Compound & Case & Method & Remark & Core-level O 1s binding-energy shift (relative to its element's mean in the defect-free film) [eV] \\
\hline
reduced-density amorphous InGaZnO$_4$ (ρ = 5.24 g cm⁻³) & O atom (neighbours Zn at 1.91 Å (which has 4 O), In at 2.06 Å (5 O), In at 2.10 Å (5 O); 2.82 Å from the defect) at interstitial H (charge -1; as H on metal; nearest metals Zn at 1.6 Å, In at 2.0 Å, Ga at 2.9 Å, Ga at 3.1 Å and In at 3.3 Å) & LAK ΔSCF on r²SCAN geometries & not checked against measurements; a learned potential made the glass; usually not the lowest form at this charge; without the cell's charged background, about 0.2 eV higher per unit of positive charge & -1.51 \\